Q: What does MS-B86bl give for TaW5As6 (Amm2, #38) (remark: doubtful: it includes the strain energy of another functional's geometry)?
A: The energy of mixing from WAs and TaAs in the Cmcm structure is 10.76 meV/atom.

Q: What does vdW-DF-C09 give for TaWAs2 (Amm2, #38) (remark: doubtful: it includes the strain energy of another functional's geometry)?
A: The energy of mixing from WAs and TaAs in the Cmcm structure is 5.842 meV/atom.